| formula | space group | case | theory | remark | nearest-neighbour Pd–Te distance, charge state 0 [angstrom] | palladium displacement from the lattice site in the 0 charge state [angstrom] | nearest-neighbour Pd–Te distance, charge state -1 [angstrom] | palladium displacement from the lattice site in the -1 charge state [angstrom] | nearest-neighbour Pd–Te distance, charge state -2 [angstrom] | palladium displacement from the lattice site in the -2 charge state [angstrom] |
|---|---|---|---|---|---|---|---|---|---|---|
| 2H-MoTe2 | P6_3/mmc | substitutional palladium on the molybdenum site (Pd_Mo) | r2SCAN+rVV10 | this charge state isn't settled | 2.68 | 0.07 | 2.67 | 0.10 | 2.58 | 0.74 |